Simulation summary

PBEsol ΔSCF on r²SCAN geometries run on TaN(001)/a-Al2O3/TaN(001) MIM structure, Ta atom (bonded to 5 N at 2.18 to 2.30 Å, 1 O at 2.41 Å and 1 Ta at 2.81 Å; in the electrode's outer plane) in a stack (remark: atoms' shifts narrowly missed their lab check; one small model of the interface; the stack has a lower, rebuilt form) finished: offset of the solid's Fermi-referenced Ta 4f binding energy from the vacuum-referenced Ta 4f ionization energy of gaseous TaF5 = -11.36 eV, relative Ta 4f binding energy (mean line inside the electrode set to zero) = -0.02 eV, Ta 4f XPS shift (initial-state part, referenced to the average peak position inside the electrode) = -0.03 eV, Ta 4f ΔBE (screening contribution, vs. electrode-interior average) = 0.01 eV
r²SCAN ΔSCF run on metal-insulator-metal stack (amorphous HfO2, TaN(001) electrodes, O excess of 4.8 atoms/nm²), Ta atom (bonded to 1 H at 1.75 Å and 5 N at 2.13 to 2.34 Å; bonded to the added H; 4.5 Å into the electrode from the electrode's other outer plane) at interstitial H (3.2 Å into the electrode from the electrode's outer plane) in a stack (remark: atoms' shifts narrowly missed their lab check; one small model of the interface; the stack has a lower, rebuilt form) finished: offset of the solid's Fermi-referenced Ta 4f binding energy from the vacuum-referenced Ta 4f ionization energy of gaseous TaF5 = -11.97 eV, Ta 4f XPS peak shift on the binding-energy scale, measured from the mean position inside the defect-free electrode = -0.11 eV